| Crystal | System | Method | Distance between the Al-Rh neighbours that the load stretches most (at the highest stress) [Å] | Radius of the largest void, to the nearest nucleus (at the highest stress) [Å] | Largest lateral slip between neighbouring atoms (at the highest stress) [Å] |
|---|---|---|---|---|---|
| Σ3 (111)[1-10] symmetric tilt grain boundary in CsCl-type RhAl | pulled along its normal at 0 K with the lateral lattice held, 28-site bicrystal 4.2 Å across at its narrowest with boundaries 12 Å apart, 450 eV cutoff, strain counted from the clean bicrystal's length | r2SCAN | 3.13 | 2.3 | 0.0 |